Computed values

α-cristobalite SiO2(101) with 4.9 single silanols per nm², band of the antisymmetric Si-O stretch of O bonded to two Si (one mode per cell) at the reacting site before the step O-SiH3* + H2O → O-SiH2(OH)* + H2 (earlier: SiH3(NiPr2) binds at O-H and loses NiPr2 as HNiPr2), 1.6 nm² cell
functional: rev-vdW-DF2
remark: such values missed their lab check in r2SCAN+rVV10
band position (harmonic approximation): 1121 cm-1